First-principles data

According to r2SCAN meta-GGA, NiPtTa in C2/m, No. 12 (+1% biaxial strain in the (001) plane) has a longest distance from Ta to its first shell of neighbours of 2.830 Å and a strain normal to the (001) plane of -0.837 %.
According to r2SCAN meta-GGA, F$_8$Na$_3$Ta in C2/c, No. 15 (at 2 GPa) has a longest distance from Ta to its first shell of neighbours of 2.048 Å and a change in volume of -3.455 %.